Computed values

Au2In (space group Cmcm) (at the lattice parameters of Li2In) was studied in PBEsol+SOC, where its D(E) averaged from about 0.2 eV below to about 0.2 eV above EF equals 0.267 states/eV per atom.